First-principles data

[DFT (r2SCAN)] Ru₂Si/O-terminated diamond (111) stack: interfacial energy γ = -2.91 J m-2